According to HSE06 + one-dimensional multiphonon theory, a Be_Si center in 3C-silicon carbide (F-43m) (spin-polarized, total moment 1 μB at charge state -1 and 0 μB at charge state -2) (remark: from an extrapolated curve; other routes probably dominate; such values missed their lab check badly, and real capture can be far faster) has a direct nonradiative multiphonon hole capture cross section at T = 300 K, initial charge state -2 of 7.5e-15 cm², a direct nonradiative multiphonon hole capture cross section at T = 450 K, initial charge state -2 of 7e-15 cm², a hole trapping coefficient at 300 K via direct multiphonon emission, trap charge state -2 prior to capture of 6.6e-08 cm³/s and a thermal activation energy of σp near 300 K, hole capture by the defect in charge state -2 of -0.01 eV.